DFT results

With GGA-PBEsol, we obtain for L12-ordered Cu$_3$Ag (under biaxial strain of -1% in the (001) plane) a DOS near E$_F$ (about ±0.2 eV) of 0.275 states/eV per atom, a strain energy of 1.748 meV atom⁻¹ and an average of the two in-plane principal stresses (tension taken as positive) of -1.836 GPa. With LDA, we obtain for Ba2ZrPbO6 [P4/mmm] an atomic volume of 15 A^3/atom.